DFT results

Compound	Space group	System	Method	Remark	Result	experimental value
rhombohedral SnCuNa2Cl6	R3, rhombohedral	-	PET-OMat-S (machine-learned potential)	-	minimum optical phonon frequency ω_min at the Γ point (imaginary modes negative) 66.76 1/cm	-
orthorhombic VGaSe4	Pnc2, orthorhombic	-	LDA	-	calculated band gap 0.00 eV	-
rutile HfO2	P42/mnm, tetragonal	-	WC	-	calculated band gap 3.83 eV	HfO2 (phase not stated): band gap 5.8 eV
trigonal AlMoNbC	P-3m1, trigonal	-	RPA@r2SCAN	-	E_f -0.40 eV/atom	-
rhombohedral Nb3TiCN3	R3m, rhombohedral	under biaxial strain of -1.5% in the (10-10) plane	r2SCAN	-	average volume per atom 10.4 A^3/atom	-
L21 AlCo2Mn	-	-	HSE06	doubtful	average volume per atom 13.4 A^3/atom	-
NiTlTe	C2/m	on the lattice of NiTlSe	r2SCAN	-	avg. NN distance rNN 2.549 Å; mean distance between the tellurium site and the 3 closest atoms 2.466 Å	-
melilite-type MnSr2Ge2OS6	-	↑↓↑↓ spin stacking of (100) planes	LDA+U	-	net magnetization 0.00 μB/atom	-
trigonal ScCuSe2	P3m1, trigonal	-	PET-OMat-S (machine-learned potential)	-	C44 25.74 GPa; Poisson's ratio (Hill) 0.317; polycrystalline longitudinal elastic wave velocity vl 4.588 km s⁻¹; S-wave velocity of the polycrystalline material 2.374 km s⁻¹; Debye characteristic temperature from elastic data 285.6 K	-
orthorhombic ordered VSi0.5Ge0.5	Pmmm, orthorhombic	-	r2SCAN	-	average volume per atom 13.5 A^3/atom	-
rhombohedral Ti2Sn2CaSr2BaO12	R3m, rhombohedral	-	r2SCAN+rVV10	doubtful: it includes the strain energy of another functional's geometry	E_f -3.03 eV/atom	-
Lu2TaNbO8	P2	-	optB88-vdW	doubtful: it includes the strain energy of another functional's geometry	E_f -3.46 eV/atom	-
tetragonal Ag4Cu4Ru	I4/mmm, tetragonal	-	r2SCAN	-	average volume per atom 14.5 A^3/atom	-
trigonal TiMgInCl6	P312, trigonal	at the lattice parameters of InCdTiCl6	TASK	-	largest atomic spin magnetic moment 0.863 Bohr magnetons	-
rhombohedral Hf3CrSc3N8	R-3m, rhombohedral	-	MACE-MPA-0 (machine-learned potential)	-	minimum optical phonon frequency ω_min at the Γ point (imaginary modes negative) 81.13 1/cm	-
MoIr2Co	Cmcm	+1.5% biaxial strain in the (001) plane, other dimensions held	PBEsol	-	N(E) within ~0.2 eV of EF 0.901 states/eV per atom; energy difference ΔE with respect to the unstrained lattice 14.01 meV per atom; average in-plane normal stress (+ tensile, − compressive) 10.97 GPa	-